| compound | space group | system | method | result |
|---|---|---|---|---|
| wolframite-type gallium tantalate | - | -2.4% biaxial strain in the (001) plane | HSE06 | distance from Ta to its farthest first-shell neighbor 2.085 angstrom; strain perpendicular to the (001) plane 1.963 % |
| orthorhombic Pd5Ta | Cmmm | +0.8% biaxial strain in the (010) plane | r2SCAN | distance from Ta to its farthest first-shell neighbor 2.820 angstrom; strain perpendicular to the (010) plane -0.938 % |
| orthorhombic MoW2Ta | Immm | at 8 GPa | r2SCAN | distance from Ta to its farthest first-shell neighbor 2.777 angstrom; volume change -2.661 % |
| triclinic Mo8W2NbTa | P-1 | +1.2% biaxial strain in the (100) plane | r2SCAN | distance from Ta to its farthest first-shell neighbor 2.811 angstrom; strain perpendicular to the (100) plane -1.102 % |
| weberite-type TaLa3O7 | - | - | r2SCAN | distance from Ta to its farthest first-shell neighbor 2.001 angstrom |
| orthorhombic Pt2Ta | Immm | - | r2SCAN | distance from Ta to its farthest first-shell neighbor 2.872 angstrom |
| orthorhombic Pd2Ta | Cmcm | - | PBEsol | distance from Ta to its farthest first-shell neighbor 2.815 angstrom |
| CrB-type tantalum monoboride | - | -0.8% biaxial strain in the (001) plane | r2SCAN | distance from Ta to its farthest first-shell neighbor 2.533 angstrom; strain perpendicular to the (001) plane 0.451 % |